| formula | case | method | remark | result |
|---|---|---|---|---|
| amorphous Al2O3 surface with an OH density of 7.2 nm⁻² | reaction O-[C3H9Si]* + MoCp2H2 → O-MoH(C5H5)2* + [C3H9Si]H (MoCp2H2 = bis(cyclopentadienyl)dihydridomolybdenum) at a full inhibitor layer of (dimethylamino)trimethylsilane (bound by SiMe3(NMe2) + H* → SiC3H9* + C2H7N; 2.7 per nm²), less one molecule per cell,, 1.11 nm² surface unit cell | HSE06-D3(BJ)//r²SCAN+rVV10 | not checked against measurements; one patch of a glass that a learned potential made; the slab has a lower form | energy of the adsorbed products relative to the separated reactants 1.57 eV; reaction energy from the separated reactants to the separated products 1.53 eV |
| silanol-terminated alpha-cristobalite SiO2 (101) surface, 4.9 OH nm⁻², all single silanols | etch step (*O)3SiF + HF(g) + H2O(g) → (*O)2SiF2 + *OH + H2O(g) (HF breaking the Si-O back bond, with H2O as the proton's relay), surface unit cell of 1.63 nm² | HSE06-D3(BJ)//r²SCAN+rVV10 | r2SCAN+rVV10 missed its lab check on barriers; a better way to the gas may need less; a lower path may exist | overall activation barrier including product desorption (maximum energy increase from any state to a subsequent one) 1.48 eV |
| (2×2)-O_hcp/Ru(0001) at θ_O = 0.25 | In atom (bonded to 3 C, and to 3 Ru of the surface) of intact adsorbed InMe3, surface coverage 0.99 nm⁻² | RPBE ΔSCF on r²SCAN+rVV10 geometries | not checked against measurements; at best metastable, as a reacted form is lower | core-level In 3d5/2 binding-energy shift (relative to In bonded to 3 C in gaseous InMe3, after adding the adsorbate-free surface's work function) -2.31 eV |
| otherwise H-covered Si(001)-2×1 | band of the rock of GeH3 bonded to Ge (4 modes per cell) at the reacting site after the step Ge2H6(g) → GeH3* + GeH3* (at neighbouring atoms of two dimers in one row (bare Ge and bare Ge)), 2.4 nm² cell | r²SCAN+rVV10 | the product may have lower forms | harmonic vibrational frequency of the band's lowest mode 452 1/cm; ω_harm (highest mode of the band) 469 1/cm |